{"formula": "process e⁻ + AlCl(NCO) → AlCl + NCO⁻ (dissociative attachment, gas phase)", "xc": "ωB97M-V//ωB97X-D3(BJ)", "remark": "not checked against measurements", "thermochemical threshold at 0 K [eV]": -0.54}
{"formula": "Mo(CO)₆ on 1 ML OH-capped 4H-SiC(0001) (one OH atop each top Si)", "case": "non-dissociative adsorption, θ = 1.02 nm⁻²", "xc": "HSE06-D3//r2SCAN+rVV10", "remark": "not checked against measurements; an idealized termination", "adsorption energy E_ads (negative = exothermic) [eV]": -0.45}
{"formula": "Hf(OH)₃-NH₂ + HF₂⁻ reaction in water (Hf–N cleavage, cluster model of an oxidized Hf nitride surface)", "case": "explicit solvation by 3 further H2O, 1 mol dm⁻³ etchant, mechanism in which the metal first coordinates the new ligand", "xc": "PBE0-D3(BJ)/SMD//B3LYP-D4", "remark": "this method missed its lab check; the metal has fewer neighbors than in many solids, so may react far more easily than its film; the metal may hold too few waters; ωB97M-V's barriers on metals are below measured ones", "ΔG‡ at 25 °C (maximum rise in G from the reactants or any prior minimum) [kJ/mol]": 50.8, "per-bond log10 TST rate (rate in s⁻¹) for 1 M etchant at T = 25 °C": 3.9}
{"formula": "Si(100)-(2×1):H, one H per surface dimer atom", "case": "reaction Si-H* + SiMe3(NMe2) → Si-NMe2* + SiHMe3 (ligand's swap with surface hydrogen), periodic surface cell, 1.18 nm²", "xc": "HSE06-D3(BJ)//r2SCAN+rVV10", "remark": "not checked against measurements", "activation barrier relative to the adsorbed state [eV]": 1.52, "transition state energy with respect to the isolated reactants [eV]": 0.96, "energy barrier of the reverse surface reaction, from adsorbed products [eV]": 1.43, "overall activation energy, largest rise from any state to a later one, with desorption included [eV]": 1.52}
{"formula": "Ni–Pt pair (neutral atoms, isolated)", "case": "state: lowest found, ratio: interaction energy / unscreened nuclear repulsion energy", "xc": "scalar-relativistic r2SCAN", "remark": "not checked against measurements; lacks spin-orbit coupling, which matters here", "interatomic screening function at 1 Å separation": 0.00488, "interatomic screening function at 1.1 Å separation": 0.00328, "interatomic screening function at 1.2 Å separation": 0.00218, "interatomic screening function at 1.3 Å separation": 0.00142, "interatomic screening function at 1.4 Å separation": 0.000894, "interatomic screening function at 1.5 Å separation": 0.000523}
{"formula": "aqueous cleavage of the Si-O bond of Si(CH3)3-OSi(OH)3 (a cluster model of a silylated oxide or low-k film) by F⁻", "case": "3 additional explicit water molecules, 1 M etchant, associative mechanism", "xc": "ωB97M-V/C-PCM//B3LYP-D4", "remark": "this method missed its lab check", "ΔG‡ at 25 °C (maximum rise in G from the reactants or any prior minimum) [kJ/mol]": 86.9, "per-bond log10 TST rate (rate in s⁻¹) for 1 M etchant at T = 25 °C": -2.4}
{"formula": "SiH₂I₂ on the bare cobalt (0001) surface", "case": "coverage 1.19 per nm², reacted: split into SiH (on Co), H (on Co) and 2 × I (on Co), 1 Si-H and 2 I-Si bonds opened", "xc": "r2SCAN+rVV10", "remark": "this method missed its lab check; other products may be lower", "reactive adsorption energy from the gas (negative if exothermic) [eV]": -4.36}
{"formula": "a shorted capacitor of tetragonal (P4mm) PbTiO3 (001) between Co-ended CoAl(001) electrodes", "case": "17 cation planes thick, ending in TiO2, CsCl-type CoAl strained to fit the film, abrupt single-domain model", "xc": "PBEsol on r2SCAN+rVV10 geometries", "remark": "not checked against measurements; carriers spilled into the film in r2SCAN+rVV10, so barriers and fields reflect a pinned band edge, not the interface", "electric field across the film thickness (negative when opposing the polarisation) [MV/cm]": -3.1}
{"formula": "gas-phase reaction V(OtBu)4 → V(OH)(OtBu)3 + Me2C=CH2", "xc": "ωB97M-V//PBE0-D3(BJ)", "remark": "not checked against measurements", "ΔH_298K for the reaction [kJ/mol]": 80.5, "ΔGr at 298 K and 1 bar [kJ/mol]": 19, "ΔGr at 500 K and 1 bar [kJ/mol]": -25, "ΔGr at 700 K and 1 bar [kJ/mol]": -69}
{"formula": "Si₀.₅Ge₀.₅(100) (2×1) reconstruction with one H on each atom of the dimers", "case": "etch step Cl2(g) → Cl (on a further Ge) + Cl (on a further Si), with the surface's Ge-Si parted (the first reaction of Cl2 near the Ge-Si dimer bond of (*Si)2(*SiH)GeH), 1.22 nm² cell, Ge site starting with one 1.54 Å bond to H and 2.40, 2.41 and 2.44 Å bonds to Si", "xc": "r2SCAN+rVV10", "remark": "this method missed its lab check on barriers; another bond may react more easily; one random arrangement of the alloy", "activation barrier relative to the adsorbed state [eV]": 0.32, "TS energy relative to separated reactants [eV]": 0.06, "reverse activation energy [eV]": 3.30, "maximum energy climb along the reaction path, from any state to a later one [eV]": 0.32}
{"formula": "heavily antimony-doped 3C-SiC (F-43m) with 1.56% carbon-site substitution (7.6×10²⁰ cm⁻³)", "case": "periodic neutral impurities, r2SCAN lattice of the undoped host, spin-orbit coupling neglected", "xc": "HSE06 on r2SCAN geometries", "remark": "not checked against measurements; the valence band edge is ill-defined", "computed mean in-gap impurity-band position ⟨EIB⟩ − E_VBM [eV]": 0.25, "computed onset of the in-gap impurity band (VBM set to zero) [eV]": 0.16, "computed upper limit of the impurity-induced band of gap states above the valence band maximum (VBM) [eV]": 0.36, "degree of filling of the impurity band in the forbidden gap [%]": 100, "Sb-projected weight of the in-gap impurity band [%]": 27, "fraction of the in-gap impurity band localized on the nearest neighbors of Sb [%]": 11}
{"formula": "gas-phase reaction WBr5 + NH3 → WBr4(NH2) + HBr", "xc": "transition-state theory on r2SCAN-D4//PBE0-D3(BJ)", "remark": "not checked against measurements; spin-orbit coupling is treated only roughly; the barrier from the reactants' complex may be much higher", "log10 of the reaction frequency per molecule (s⁻¹) in 100 Pa of co-reactant at 200 °C": 0.5, "log10 of the reaction frequency per molecule (s⁻¹) in 100 Pa of co-reactant at 300 °C": 0.8, "log10 of the reaction frequency per molecule (s⁻¹) in 100 Pa of co-reactant at 400 °C": 1.1}
{"formula": "unsupported (110) thin film of polar orthorhombic HfO₂ (space group Pmn21) with a thickness of 5 metal-atom layers", "case": "3.4 × 5.1 × 3.8 Å cell setting, +3% equibiaxial strain, adsorbate-free", "xc": "r2SCAN+rVV10", "remark": "not checked against measurements", "average cation Bader charge in cation layer 1 from the surface (averaged over both surfaces) [e]": 2.61, "average cation Bader charge in cation layer 2 from the surface (averaged over both surfaces) [e]": 2.66, "average cation Bader charge in cation layer 3 from the surface (averaged over both surfaces) [e]": 2.66}
{"formula": "bare Ru(0001) surface", "case": "reaction Si(nPr)Cl3 → SiC3H7Cl* + Cl* + Cl* (in which further bonds part too; Si(nPr)Cl3 = trichloro(propyl)silane), in-plane cell area 1.01 nm², pressure of the gas 10 Pa", "xc": "transition-state theory on rev-vdW-DF2//r2SCAN+rVV10", "remark": "this method missed its lab check on sticking probabilities; other bonds change too", "common logarithm of the rate coefficient for the reverse process (per second) at 250 °C": -17.6}
{"formula": "polar orthorhombic (Pca21) ZrO₂ with Sr on 6.25% of the cation sites and compensating vacancies on 3.12% of the O sites", "case": "(111) film, -2% biaxial strain, Zr₃₀Sr₂O₆₂ SQS cell, single domain, axis 1 = long axis, axis 3 ∥ P (fluorite reference)", "xc": "DFT-PBEsol", "remark": "not checked against measurements", "piezoelectric tensor element e31 [C m⁻²]": -0.05, "piezoelectric tensor element e32 [C m⁻²]": -2.11, "piezoelectric tensor element e15 [C m⁻²]": 0.14, "piezoelectric tensor element e24 [C m⁻²]": 0.73}
{"formula": "amorphous multicomponent oxide with In, Ga and Zn cations in a mole ratio of 1:2:1", "case": "O atom (bonded to 1 In, 1 Ga and 1 Zn at 1.85 to 2.13 Å), pristine, quenched model 2", "xc": "r2SCAN with semicore states", "remark": "such values missed their lab check; a learned potential made the glass", "nuclear quadrupole coupling constant C_Q of ¹⁷O [MHz]": 4.33}
{"formula": "bixbyite scandium oxide", "case": "substitutional Cl on the O site (Cl_O)", "xc": "hybrid DFT (HSE06)", "remark": "the host's gap may be too narrow; this method missed its lab check", "(+1/0) donor level above the valence band [eV]": 5.07, "(+1/0) donor level below the conduction band [eV]": 0.64, "(0/-1) acceptor level above the valence band [eV]": 5.34, "(0/-1) acceptor level below the conduction band [eV]": 0.38}
{"formula": "amorphous InGaZnO₄ with a low mass density of 5.24 g cm⁻³", "case": "O atom (bonded to 2 In and 1 Ga; to 3 In and 1 Ga without the defect; 3.14 Å from the defect) at an O vacancy holding one H (charge -1; as H on metal; the missing O was bonded to 1 In, 2 Ga and 1 Zn; nearest metals Zn at 1.6 Å, In at 2.0 Å, Ga at 2.3 Å, In at 3.2 Å and Ga at 3.4 Å)", "xc": "HSE06 on r2SCAN geometries", "remark": "such values missed their lab check; a learned potential made the glass; it may ionize in a larger cell; metals trap two of the electrons, and in HSE06 such forms are almost never as stable as charge +1", "nuclear quadrupole coupling constant C_Q of ¹⁷O [MHz]": 4.57}
{"formula": "Sn-substituted ZrO₂ with the tetragonal P42/nmc structure and an Sn cation fraction of 6.25%", "case": "zero stress, one Zr₃₀Sn₂O₆₄ special quasirandom structure (SQS)", "xc": "DFT (r2SCAN)", "remark": "not checked against measurements", "mean optical dielectric constant": 5.03}
{"formula": "gaseous ethyldimethylamine (NEtMe2)", "case": "C atom (bonded to 2 H, N and C), isolated molecule", "xc": "r2SCAN on r2SCAN+rVV10 geometries", "ground-state QTAIM charge of C [e]": 0.40, "net Bader charge of the core-ionized carbon atom, core-hole charge included [e]": -0.74}
{"formula": "near-interfacial nitrogen vacancy in the Al₂O₃/Al₀.₂₅Ga₀.₇₅N(0001) system", "case": "1.5 Å into the Al0.25Ga0.75N from interface 1, the Ga face, (0001), of Al0.25Ga0.75N against Al2O3, at a site bonded to 1 Al + 3 Ga, Fermi level at the VBM of Al0.25Ga0.75N, against N2 molecules", "xc": "HISS", "remark": "one site in one model; the defect moves or rebonds away from this site; not converged with the cell's size; not checked against measurements", "E_f (q = +3) [eV]": -4.02, "E_f (q = +2) [eV]": -1.90}
{"formula": "amorphous multicomponent oxide with In, Ga and Zn cations in a mole ratio of 1:3:6", "case": "Ga atom (neighbours O at 1.84, 1.87 and 1.91 Å; H at 1.57 Å; nearest metal Ga at 2.98 Å; 1.57 Å from the defect) at interstitial H (charge -1; as H on metal; nearest metals Ga at 1.6 Å, In at 2.4 Å, Zn at 2.9 Å, Ga at 2.9 Å and Ga at 3.0 Å)", "xc": "LAK on r2SCAN geometries", "remark": "such values missed their lab check; a learned potential made the glass; usually not the lowest form at this charge", "⁷¹Ga NMR quadrupolar coupling parameter C_Q [MHz]": 19.1, "quadrupolar asymmetry parameter ηQ": 0.73}
{"formula": "GaN (wurtzite), Zr content 12.5% of cation sites, compensating cation vacancies 4.17% of cation sites", "case": "zero stress, single Ga₄₀Zr₆N₄₈ SQS, monodomain state", "xc": "DFT (LDA)", "remark": "the same calculation in r2SCAN+rVV10 missed its lab check", "piezoelectric strain coefficient d33 [pm/V]": 8.7, "piezoelectric strain coefficient d31 [pm/V]": -3.1, "piezoelectric strain coefficient d15 [pm/V]": -3.4, "clamped-film piezoelectric coefficient d33,f along c [pm/V]": 6.31}
{"formula": "third activated complex formed as the OH⁻ ion breaks the Si–N bond of Si(NHSiH₃)(NH₂)₂-NH₂ (a cluster mimicking silicon nitride) in aqueous solution", "case": "3 further explicit waters, etchant at 1 mol/L, associative path; at this point: Si-N breaks", "xc": "ωB97M-V/SMD//B3LYP-D4", "Si-N WBO (bond to leaving group)": 0.20, "charge of the central Si in Knizia's intrinsic atomic orbital scheme [e]": 1.74, "IAO partial charge of the leaving nitrogen atom [e]": -0.81}
{"formula": "a-SiO₂ with a surface OH coverage of 4.1 per nm²", "case": "reaction Ru(PhEt)(Et-chd) → Ru(PhEt)* + Et-chd (Ru(PhEt)(Et-chd) = (1-ethyl-1,4-cyclohexadiene)(ethylbenzene)ruthenium) at a full inhibitor layer of (dimethylamino)trimethylsilane (bound by SiMe3(NMe2) + H* → SiC3H9* + C2H7N; 2.8 per nm²), less one molecule per cell,, simulation cell cross-section 1.45 nm²", "xc": "ωB97M-V//r2SCAN+rVV10", "remark": "not checked against measurements; from a constrained structure, not a true saddle; one patch of a glass that a learned potential made; the constraint may raise the top; the slab has a lower form; the top is only rough", "TS energy relative to separated reactants [eV]": 2.15, "activation energy from the adsorbed state [eV]": 3.13, "shift of the transition-state energy by the inhibitor, inhibited less uninhibited surface, each at its best site [eV]": 1.76}
{"formula": "amorphous Al₂O₃ layer contacted on both sides by Ru(0001)", "case": "O atom (bonded to 1 Al at 1.72 Å and 1 Ru at 1.95 Å with an angle of 116°; 1.9 Å into the amorphous Al2O3 from the electrode's outer plane) in a stack", "xc": "r2SCAN ΔSCF", "remark": "atoms' shifts narrowly missed their lab check; one small model of the interface; the stack has a lower, rebuilt form; the oxide's binding energies are probably too high", "O 1s binding energy relative to the Fermi level, calibrated to one measured line [eV]": 529.17}
{"formula": "bare W(110) surface", "case": "reaction Hf(NMe2)4 → C8H23HfN4* + H* (by C-H scission; Hf(NMe2)4 = tetrakis(dimethylamido)hafnium) at a full inhibitor layer of benzaldehyde (bound by benzaldehyde → C7H5O* + ½ H2; 2.0 per nm²), less one molecule per cell,, in-plane cell area 1.48 nm², pressure of the gas 10 Pa", "xc": "transition-state theory on rev-vdW-DF2//r2SCAN+rVV10", "remark": "not checked against measurements; with estimated vibrations", "activation energy for reaction out of the adsorbed state from the Arrhenius equation at 250 °C [eV]": 0.69, "decadic logarithm of the rate coefficient in s⁻¹ for reaction out of the adsorbed state at 250 °C": 6.5, "common logarithm of the rate coefficient for the reverse process (per second) at 250 °C": -0.3, "log10 of the fraction of impinging molecules that react at 250 °C": 0.0}
{"formula": "molybdenum disilicide", "sg": "I4/mmm", "case": "substitutional Hf on the Si site (Hf_Si)", "xc": "LAK + defect scattering theory", "remark": "not checked against measurements; only the initial slope, as a whole at.% may add far less", "isotropic average of the dilute-limit defect resistivity per at.% [μΩ cm per at.%]": 15.8}
{"formula": "wurtzite GaN with Mg on 16.7% of the cation sites and Zr on 16.7% of the cation sites", "case": "(0001) film at -2% biaxial strain, one quasi-random Ga32Mg8Zr8N48 cell", "xc": "r2SCAN+rVV10", "remark": "not checked against measurements", "static k value perpendicular to the c-axis at fixed strain": 10.40, "low-frequency dielectric constant for E ∥ c, clamped cell": 12.44}
{"formula": "non-crystalline Ga-Zn oxide of metal composition Ga:Zn = 2:1", "case": "O atom (bonded to 3 Ga; 2.83 Å from the defect) at an O vacancy (charge +2; the missing O was bonded to 3 Ga; nearest metals Ga at 2.2 Å, Ga at 2.2 Å, Ga at 2.8 Å, Ga at 3.3 Å and Zn at 3.4 Å)", "xc": "HSE06 on r2SCAN geometries", "remark": "such values missed their lab check; a learned potential made the glass; includes a lasting rearrangement of the glass", "nuclear quadrupole coupling constant C_Q of ¹⁷O [MHz]": 6.80}
{"formula": "molybdenum cluster (n = 5) on a monolayer MoTe₂ support", "case": "most favorable adsorption geometry found, cluster unreacted with the surface", "xc": "r2SCAN+rVV10", "remark": "this method missed its lab check; rests on an intact structure that is metastable against reacting with the surface", "binding energy relative to separate adsorbed clusters of 3 and 2 atoms (positive if bound) [eV]": 4.04}
{"formula": "initially bare NiSi(010), in the setting Pnma, whose b is the shortest axis, after adsorbing 10.6 Br per nm²", "case": "1.13 nm² cell", "xc": "r2SCAN+rVV10", "remark": "a rebuilt layer, which a real surface needn't reach; the starting surface has a lower form", "mean Bader charge before modification of surface Ni bonded to 1 Br of the added atoms [e]": -0.39, "post-modification mean Bader charge of surface Ni bound to 1 added Br [e]": -0.27, "starting mean length of the surviving Ni–Si back bonds at surface Ni to which 1 added Br will be bonded [Å]": 2.286, "mean interatomic distance along intact Ni–Si back bonds in the modified surface, for surface Ni binding 1 added Br [Å]": 2.259}